When orthorhombic nickel carbide (Ni₃C) (No. 62) is calculated with OFR2, the density of states within about 0.4 eV of the Fermi energy is 0.688 states/eV per atom.
When NaBaSnNbO6 (F-43m) is calculated with MACE-MPA-0 (machine-learned potential), the heat of formation is -2.45 eV atom⁻¹.